Si substituting for Ni at the (011) twin boundary in MnP-type NiSi, substituting on the most open Ni site, one antisite atom per 0.66 nm² by r2SCAN (remark: not checked against measurements) → segregation energy relative to a substitutional site in bulk NiSi (negative = favorable segregation) -0.37 eV